Simulation summary

With MACE-MPA-0 (machine-learned potential), we obtain for hexagonal TiCoSi (P-62m) (-3% uniaxial deformation along [1-100], cell otherwise fixed) a strain-induced change in total energy of 11.30 meV atom⁻¹ and an axial stress under uniaxial loading (tensile positive) of -9.704 GPa.

With MS2, we obtain for tetragonal NaMgSb (P4/nmm) (-2.4% (001) biaxial strain) a strain-induced change in total energy of 7.535 meV atom⁻¹ and a mean in-plane normal stress in the tension-positive convention of -1.445 GPa.

Calculations on orthorhombic PZO (Amm2) (ε_[100] = -2.4%, uniaxial) with PET-OMAD-S+D3(BJ) (machine-learned potential) yield a strain-induced change in total energy of 5.241 meV atom⁻¹ and an axial stress under uniaxial loading (tensile positive) of -4.867 GPa.

Calculations on hexagonal LuGaO3 (P63/mmc) (ε_[1-100] = -3.6%, uniaxial) with MACE-MPA-0+D3(BJ) (machine-learned potential) yield a strain-induced change in total energy of 7.885 meV atom⁻¹ and an axial stress under uniaxial loading (tensile positive) of -5.819 GPa.

With PBE, we obtain for a two-dimensional structure of indium monosulfide (+4.5% uniaxial strain along the shortest lattice vector) a strain-induced change in total energy of 9.894 meV atom⁻¹ and a uniaxial stress (tension positive) of 2.071 N/m.

With MACE-MPA-0 (machine-learned potential), we obtain for Ta6O (C2/m) (-3% biaxial strain in the (001) plane) a strain-induced change in total energy of 35.92 meV atom⁻¹ and a mean in-plane normal stress in the tension-positive convention of -12.19 GPa.

With PBE+D3(BJ), we obtain for trigonal SnPtS3Se (P3m1) (+1.6% biaxial strain parallel to (0001), zero out-of-plane strain) a strain-induced change in total energy of 5.900 meV atom⁻¹ and a mean in-plane normal stress in the tension-positive convention of 2.916 GPa.

With PET-OMat-S (machine-learned potential), we obtain for monoclinic ordered Hf0.5Zr0.25Ti0.25N (Cm) (-1.6% (001) biaxial strain) a strain-induced change in total energy of 9.041 meV atom⁻¹ and a mean in-plane normal stress in the tension-positive convention of -8.195 GPa.

Calculations on rhombohedral AuCu6 (R-3m) (-1.5% uniaxial deformation along [0001], cell otherwise fixed) with PET-OMat-S (machine-learned potential) yield a strain-induced change in total energy of 2.036 meV atom⁻¹ and an axial stress under uniaxial loading (tensile positive) of -3.422 GPa.

With MACE-MPA-0 (machine-learned potential), we obtain for hexagonal Ti3V2Ge3 (P63/mcm) (ε_[0001] = -1.6%, uniaxial) a strain-induced change in total energy of 3.904 meV atom⁻¹ and an axial stress under uniaxial loading (tensile positive) of -5.148 GPa.

With PBE+D3(BJ), we obtain for monoclinic ordered Zr0.5Ti0.5Se2 (P2/m) (+1% (100) biaxial strain) a strain-induced change in total energy of 1.598 meV atom⁻¹ and a mean in-plane normal stress in the tension-positive convention of 1.243 GPa.

Calculations on a two-dimensional structure of indium monotelluride (-2% in-plane biaxial strain) with PET-OMat-S (machine-learned potential) yield a strain-induced change in total energy of 5.728 meV atom⁻¹ and an average in-plane stress (tensile positive) of -1.147 N/m.